{"formula": "V₂CrPtN", "sg": "#123", "xc": "r²SCAN", "interband part of Im ε(ω) at a photon energy of 0.5 eV": 41, "interband part of Im ε(ω) at a photon energy of 0.75 eV": 40, "interband part of Im ε(ω) at a photon energy of 1 eV": 32, "interband part of Im ε(ω) at a photon energy of 1.25 eV": 31, "interband part of Im ε(ω) at a photon energy of 1.5 eV": 32, "interband part of Im ε(ω) at a photon energy of 2 eV": 25}
{"formula": "NiV₃(PO₄)₄", "sg": "#6", "xc": "r²SCAN+U", "Pugh's ratio B/G": 1.25, "longitudinal elastic wave velocity (vl) [km/s]": 6.23, "sound velocity vT (shear mode) [km/s]": 3.88, "Debye-averaged speed of sound [km/s]": 4.28, "Debye temperature θD [K]": 568, "theoretical minimum κL [W/mK]": 1.5}
{"formula": "LaNiGa", "sg": "#14", "xc": "r²SCAN", "average interband ε₂ between 800 and 2500 nm": 34}
{"formula": "Ti₂Co₂Pt", "sg": "#127", "xc": "r²SCAN", "Bader volume averaged over Ti sites [Å^3]": 9.3, "Bader volume averaged over Co sites [Å^3]": 13.8, "Bader volume averaged over Pt sites [Å^3]": 20.9}
{"formula": "Co3Ni8", "sg": "C2/m", "xc": "r²SCAN", "elastic constant C11 [GPa]": 368, "elastic constant C12 [GPa]": 173, "elastic constant C13 [GPa]": 119, "elastic constant C22 [GPa]": 285, "elastic constant C23 [GPa]": 204, "elastic constant C33 [GPa]": 347}
{"formula": "RbKPuO₄", "sg": "#63", "xc": "r²SCAN+U", "theoretical E_gap [eV]": 1.21}
{"formula": "SrAg₃Bi₂", "sg": "#12", "xc": "r²SCAN+rVV10", "volume [A^3/atom]": 25.1}
{"formula": "VRh₂Ir₈", "sg": "#12", "xc": "r²SCAN", "partial DOS of V 3d states at EF per eV and V atom": 0.80, "partial DOS of Rh 4d states at EF per eV and Rh atom": 1.09, "partial DOS of Ir 5d states at EF per eV and Ir atom": 0.79}
{"formula": "Tl₂AcScTe₄", "sg": "#10", "xc": "r²SCAN+rVV10", "conduction-band density-of-states effective mass [m0]": 0.98, "effective density of states in the conduction band at 300 K [cm⁻³]": 2.4e+19, "gap to the next-higher conduction band [eV]": 0.25, "valence-band hole effective mass [m0]": 0.24, "hole density-of-states effective mass [m0]": 0.24, "hole effective density of states (Nv) at 300 K [cm⁻³]": 2.9e+18}
{"formula": "Cu₂Au₆Al", "sg": "#69", "xc": "r²SCAN", "real relative permittivity (n² − k²) at 633 nm": -13, "dielectric loss factor ε″ at 633 nm wavelength": 5.4}
{"formula": "ordered RuSe₀.₅S₁.₅", "sg": "#4", "case": "99Ru nuclear gamma resonance (NGR) spectrum", "xc": "r²SCAN", "average Mössbauer isomer shift (IS) referenced to ruthenium metal [mm/s]": -0.49}
{"formula": "Na₃LiRuO₅", "sg": "#2", "xc": "r²SCAN", "average Na Bader charge [e]": 0.87, "average Li Bader charge [e]": 0.90, "average Ru Bader charge [e]": 2.22, "average O Bader charge [e]": -1.14}